Simulation summary

GGA-PBE predicts that monoclinic Hf3N2Ru [Cc] has a ⟨dNN⟩ (Ru site, 3-fold coordination) of 2.200 angstrom.